[G0W0@ωB97X-D3(BJ)//ωB97X-D3(BJ)] gaseous Cp, name: cyclopentadienyl radical (remark: not checked against measurements): ionization energy of occupied level 7, counted from the highest, degenerate levels grouped = 13.7 eV, ionization energy of occupied level 8, counted from the highest, degenerate levels grouped = 14.1 eV, ionization energy of occupied level 9, counted from the highest, degenerate levels grouped = 17.6 eV, ionization energy of occupied level 10, counted from the highest, degenerate levels grouped = 18.2 eV, ionization energy of occupied level 11, counted from the highest, degenerate levels grouped = 22.1 eV, ionization energy of occupied level 12, counted from the highest, degenerate levels grouped = 22.8 eV
[HSE06] N_O-H complex near the a-HfO2/a-In2O3 interface, at a depth of 0.6 Å in amorphous In2O3 from interface 1 (remark: one site in one model; the passivant doesn't stay bonded at the defect): total spin magnetisation in charge state +3 = 1 μB, maximum Hirshfeld spin moment on a single atom (N), charge state +3 = 0.58 μB
[rev-vdW-DF2] MoO2Br2 adsorbed on Mo(110) precovered with 23.2 B per nm², 1.12 nm² cell (remark: a ligand has nearly left the adsorbed molecule): shortest interfacial Mo–B bond, adsorbate Mo to surface B = 2.29 Å, shortest interfacial O–B bond, adsorbate O to surface B = 1.46 Å, length of the longest Mo-Br bond within the adsorbed species = 2.53 Å, length of the longest Mo-O bond within the adsorbed species = 2.19 Å
[RPBE] migration of P along a Σ3 [1-10](111) symmetric tilt grain boundary in fcc-Rh (remark: the same calculation in r2SCAN missed its lab check): substitutional P energy relative to the most stable P site there = 0.00 eV, excess energy of the P_Rh–V_Rh defect complex over the most favorable P state there = 1.09 eV, relative stability of the P interstitial/interstitialcy (energy above the lowest-energy P state there) = 0.87 eV
[RPBE] Cl migration along the hcp Ru (10-11)[1-210] symmetric tilt GB (remark: the same calculation in r2SCAN missed its lab check): E_m(Cl_Ru–V_Ru) along [1-210] = 2.38 eV, E_m(Cl_Ru–V_Ru) along [10-1-2] = 2.84 eV, E_m of the Cl interstitial/interstitialcy along [1-210] = 0.80 eV, E_m of the Cl interstitial/interstitialcy along [10-1-2] = 2.54 eV
[PBEsol ΔSCF on r2SCAN+rVV10 geometries] Ta(110) (clean surface), C atom (in C2H5Al; bonded to 3 H and Al) of reacted AlMe3 (split into C2H5Al (on Ta), H (on Ta) and CH3 (on Ta)), coverage = 0.81/nm2 (remark: not checked against measurements; other products may be lower; a charge-transfer final state, so the main line may lie higher): ΔBE(C 1s) vs. C bonded to 3 H and Al in AlMe3(g) (adsorbate-free surface work function added) = -1.03 eV
[RPBE] a single Bi adatom at an A step (with a square microfacet) of Pd(111) (remark: the same calculation in r2SCAN+rVV10 missed its lab check on metal adatoms; the slab's magnetism may be an artefact): adsorption energy of the adatom attached to the step from the lower terrace, free-atom reference (negative = bound) = -4.207 eV
[r2SCAN] TaAl3 in I4/mmm, D022 structure, in tension along [101], other stresses relaxed: strain energy at 15% tensile strain = 197.9 meV/atom, strain energy at 17.5% tensile strain = 246.6 meV/atom, strain energy at 20% tensile strain = 292.9 meV/atom
[LAK with a full core hole on r2SCAN geometries] amorphous 3:1:1 indium-gallium-zinc oxide, O atom (neighbours Ga at 1.85 Å (which has 5 O), In at 2.09 Å (5 O), In at 2.21 Å (6 O)), pristine structure from quench run 7, 1 eV line broadening, absolute energy scale set by the measured peak of ZnO (remark: such values missed their lab check; a learned potential made the glass): onset energy of the oxygen K-edge NEXAFS spectrum at the 0.25 Mb level = 531.30 eV, center of mass of the O K-edge XAS spectrum between 528 and 548 eV = 538.64 eV, energy of the 1st of 3 peaks in the oxygen K-edge X-ray absorption spectrum = 533.4 eV, O K-edge absorption peak energy (2nd of 3 peaks) = 538.2 eV, photon energy at the 3rd of 3 O K-edge absorption maxima = 546.0 eV
[ωB97X-D3(BJ)] the transition state of the gas-phase protolysis Mo(CH2CHCH2)Cp(CO)2 + H2O2 → Mo(OOH)Cp(CO)2 + CH3CHCH2, singlet path: imaginary-mode wavenumber (magnitude) = 1192 1/cm, sum of Hirshfeld charges on the atoms of the first reactant = 0.06 e
[HSE06] ordered Hf0.5Zr0.5O2 in Pc, Mg_Hf-V_O complex, polar orthorhombic phase, Hf and Zr in alternate (001) planes, charge -1, spin 1/2, on the O site with 2 Hf and 1 Zr at a mean 2.11 Å, about C1 symmetry, nucleus: O with 2 Hf at 2.12 to 2.24 Å and 2 Zr at 2.15 to 2.23 Å, 2.23 Å from the atom with the most spin: smallest-magnitude principal value of the ¹⁷O hyperfine tensor = -9.90 MHz, ¹⁷O HFC principal value A_ii (second largest in magnitude) = -9.98 MHz, ¹⁷O A-tensor eigenvalue of largest magnitude = -13.7 MHz, A_iso^core(¹⁷O) = 0.66 MHz
[optB88-vdW//rev-vdW-DF2] reaction ScI3* + SiH3* → ScI2* + SiH3I* on Sc/Si-terminated ScSi(010) (axes c < a < b) (remark: the same calculation in rev-vdW-DF2 missed its lab check; the barrier may be too low, as DFT didn't follow the whole path; the path's real top is probably higher; only an estimate, as no saddle converged; the top lies below the separated reactants or products): activation barrier with respect to the separately adsorbed reactants = 1.13 eV
[HSE06] arsenic vacancy near the Al2O3/In0.5Ga0.5As(110) interface, distance into In0.5Ga0.5As from interface 1 of 7.1 Å, interface 1 being the upper (110) face of In0.5Ga0.5As against Al2O3, neighbours 2 Ga + 2 In (remark: one site in one model; a metastable level; this method missed its lab check; includes rebonding): offset ΔQ of the potential energy minima in the configuration coordinate diagram, 0/-1 = 13.4 amu^½ Å
[r2SCAN+rVV10] initially bare SrO-terminated tetragonal SrTiO3(001) surface with 2 Br in place of each of 2.5 O per nm², lateral cell area of 1.21 nm² (remark: a rebuilt layer, which a real surface needn't reach; from a provisional projection): average ICOHP of uncleaved strontium–oxygen back bonds before the surface is modified (raised surface Sr with 4 added Br attached) = -0.74 eV, average ICOHP of the intact Sr–O back bonds after modification for a lifted surface Sr atom bonded to 4 added Br = -1.04 eV
[r2SCAN ΔSCF on HSE06 geometries] HfO2/nitrided SiO2 on Si(001), added F atom (bonded to 1 Si at 1.60 Å; 0.9 Å into the amorphous SiO2 from the Si/SiO2 interface at the channel's lower face) at a Si dangling bond (backed by two Si and one O) with added F (charge 0; 0.2 Å into the amorphous SiO2 from the Si/SiO2 interface at the channel's lower face) in a stack (remark: atoms' shifts narrowly missed their lab check; one small model of the interface): F 1s BE (vs. Si VBM, calibrated to one measured peak) = 685.69 eV
[rev-vdW-DF2] AlH(CH3)2 adsorbed on Al/Ni-terminated NiAl(110) precovered with 1.2 iPr-dad per nm², 1.64 nm² cell, iPr-dad: 1,4-diisopropyl-1,4-diazabutadiene: shortest interfacial Al–Ni bond, adsorbate Al to surface Ni = 2.53 Å, shortest Al-Al bond length at the adsorbate/surface interface = 2.92 Å, shortest interfacial H–Ni bond, adsorbate H to surface Ni = 1.55 Å, length of the Al–C bond in the adsorbed state = 2.00 Å, length of the Al–H bond in the adsorbed state = 1.90 Å